{"formula": "trigonal CNTi4W2", "sg": "P-3m1", "xc": "SevenNet-0 (machine-learned potential)", "average volume per atom [Å³/atom]": 13}
{"formula": "hexagonal germanium telluride", "sg": "P63/mmc", "xc": "LDA", "average band velocity magnitude at E_F [10⁵ m/s]": 6.758, "ΔE relative to the B1 phase [meV/atom]": 63.51}
{"formula": "c-zirconia", "xc": "GGA-PBEsol", "direction-averaged hole mass m_h (harmonic mean) [m₀]": 0.702}
{"formula": "tetragonal AgZr2", "sg": "I4/mmm", "case": "in the unit cell of CuZr2", "xc": "GGA-PBE", "remark": "doubtful", "average band velocity magnitude at E_F [10⁵ m/s]": 4.356}
{"formula": "BiSbSnTe4", "case": "two-dimensional crystal", "xc": "HSE06@PBE", "E_vac − E_CBM [eV]": 4.3}
{"formula": "trigonal GeSn2", "sg": "P-3m1", "case": "under an applied pressure of 3 GPa", "xc": "r²SCAN", "density of electronic states g(E) within roughly 0.2 eV on either side of the Fermi level [states/eV per atom]": 0.047}
{"formula": "wurtzite AlN", "sg": "P63mc", "xc": "GGA-PBEsol", "calculated bandgap [eV]": 4.1, "expt.": "band gap = 5.9 eV"}
{"formula": "cubic aluminum fluoride", "case": "biaxially strained by -2% in the (001) plane", "xc": "GGA-PBEsol", "calculated bandgap [eV]": 7.7, "expt.": "unstrained AlF3 (R-3c): band gap = 11.0 eV (approximate value)"}
{"formula": "Mg2Hg3Zn3S8", "sg": "P3m1", "case": "-1% biaxial strain in the (0001) plane", "xc": "MACE-MPA-0 (machine-learned potential)", "average volume per atom [Å³/atom]": 23}
{"formula": "orthorhombic BC2N", "sg": "Pmm2", "case": "biaxially strained by -2.25% in the (100) plane", "xc": "HSE06@PBE", "calculated bandgap [eV]": 2.9, "expt.": "unstrained BC2N (phase not stated): band gap = 2.0 eV"}
{"formula": "tetragonal ordered Mg0.75Cd0.125Zn0.125O", "sg": "P4/mmm", "case": "biaxially strained by -0.75% in the (001) plane", "xc": "GGA-PBE", "strain perpendicular to the (001) plane [%]": 0.630}
{"formula": "trigonal MoO8SnTe", "sg": "P3m1", "xc": "GGA-PBE", "remark": "doubtful", "direction-averaged hole mass m_h (harmonic mean) [m₀]": 3.467}
{"formula": "Ru2CoAl3", "sg": "Pmmm", "xc": "GGA-PBE", "remark": "doubtful", "density of electronic states g(E) within roughly 0.4 eV on either side of the Fermi level [states/eV per atom]": 0.657}
{"formula": "monoclinic Mo3Se4Te4V", "sg": "Cm", "xc": "vdW-DF-C09", "remark": "doubtful: it includes the strain energy of another functional's geometry", "heat of formation [eV/atom]": -0.5}
{"formula": "AlBNAs", "sg": "R3m", "case": "-0.75% biaxial strain in the (10-10) plane", "xc": "PET-OMat-S (machine-learned potential)", "frequency of the lowest Γ-point optical mode (negative values denote imaginary frequencies) [cm⁻¹]": 150.6}
{"formula": "Al2B2N3P", "sg": "P-6m2", "xc": "rev-vdW-DF2", "heat of formation [eV/atom]": 0.9}
{"formula": "monoclinic rubidium tellurite", "sg": "C2/m", "case": "biaxially strained by +1% in the (010) plane", "xc": "HSE06@PBE", "calculated smallest valence-to-conduction band gap at the same k-point [eV]": 5.001}
{"formula": "SnPb4Si", "sg": "P3m1", "xc": "MACE-MPA-0 (machine-learned potential)", "heat of formation [eV/atom]": 0.3}
{"formula": "monoclinic ordered Sn0.5Si0.5O2", "sg": "C2", "case": "+2% uniaxial strain parallel to [001]", "xc": "GGA-PBEsol", "maximum first-shell bond length around tin [Å]": 1.945, "mean transverse normal strain [%]": -0.283}
{"formula": "PtSSe", "case": "two-dimensional crystal, biaxial strain ε_∥ = -1.5%", "xc": "BLYP", "E_vac − E_CBM [eV]": 4.1}
{"formula": "orthorhombic O5SnW", "sg": "Pmn21", "xc": "GGA-PBE", "conduction-band effective mass [m₀]": 0.66}
{"formula": "tetragonal potassium hexachlorostannate", "sg": "P4/mnc", "case": "-3% uniaxial strain parallel to [001]", "xc": "GGA-PBE", "calculated smallest valence-to-conduction band gap at the same k-point [eV]": 2.620}
{"formula": "rhombohedral CNZr3", "sg": "R-3", "xc": "GGA-PBE", "heat of formation [eV/atom]": -1.2}
{"formula": "tetragonal F7Fe2K3", "sg": "I4/mmm", "xc": "r²SCAN", "net magnetic moment μ [μB/atom]": 0.0}
{"formula": "2H-SnS2", "sg": "P-3m1", "case": "+2.4% biaxial strain in the (0001) plane", "xc": "PBE+D3(BJ)", "remark": "doubtful", "static relative permittivity": 17, "expt.": "unstrained SnS2 (P-3m1): static permittivity = 17.8 (in the basal plane, infrared reflectivity)"}
{"formula": "PtNi", "sg": "R-3m", "xc": "SCAN", "net magnetic moment μ [μB/atom]": 0.6, "expt.": "PtNi (disordered, Fm-3m): saturation moment per atom = 0.25 μB (disordered, vibrating sample magnetometer)"}
{"formula": "tetragonal ordered InAs0.5P0.5", "sg": "P-4m2", "case": "biaxially strained by +1.2% in the (001) plane", "xc": "PET-OMAD-S (machine-learned potential)", "frequency of the lowest Γ-point optical mode (negative values denote imaginary frequencies) [cm⁻¹]": 58.98}
{"formula": "cubic AgCoMnSn", "sg": "F-43m", "case": "uniaxial ε_[111] = +1.6%, ε_⊥ = 0", "xc": "WC", "net magnetic moment μ [μB/atom]": 1.1}
{"formula": "KLi7Fe2O6", "sg": "C2/m", "xc": "PBE+U", "lattice parameter a [Å]": 10.22, "cell length b [Å]": 3.610, "unit-cell parameter c [Å]": 10.18, "β (conventional cell) [deg]": 92.10}
{"formula": "Cs3Bi", "sg": "Fm-3m", "case": "at 2 GPa", "xc": "r2SCAN+D3(BJ)-ATM", "frequency of the lowest Γ-point optical mode (negative values denote imaginary frequencies) [cm⁻¹]": 51.92, "mean high-frequency relative permittivity": 7.404, "orientationally averaged refractive index in the long-wavelength limit": 2.721, "birefringence n_∥ − n_⊥ relative to the optic axis": 0.000}
{"formula": "orthorhombic ordered RuGe0.5Si0.5", "sg": "Pmn21", "xc": "GGA-PBEsol", "heat of formation [eV/atom]": -0.4}
{"formula": "orthorhombic BiSbSe3", "sg": "Pnma", "xc": "LDA", "heat of formation [eV/atom]": -0.3}